DFT results

1. interstitial fluorine impurity just beneath the (100) face of copper, weakest-bound of 6 F_ads per cell (10.2 nm⁻²) taken to its lowest-energy site with depth between 2.15 and 4.3 Å, the rest remaining F_ads: BEEF-vdW on rescaled rev-vdW-DF2 geometries (remark: the same calculation in rev-vdW-DF2 missed its lab check on pure metals; a host atom moved far off its site; metastable, as a structure with a displaced host atom lies lower) energy relative to F on the surface 2.21 eV
2. subsurface interstitial F under the Al-terminated Al3Ti(110) surface, the most weakly bound atom of an adsorbed layer of 5.7 F atoms/nm² (4 per cell), with the others left on the surface, most stable site 2.15 to 5 Å deep: rev-vdW-DF2 (remark: this method missed its lab check on pure metals) energy relative to F on the surface 2.41 eV